[PET-OMATPES, in a cluster expansion on structures that the potential relaxed and DFT didn't] monoclinic NaGdTiGeO6 in Pc, pair: Gd Na: E_ord (MLIP-CE) = -8 meV atom⁻¹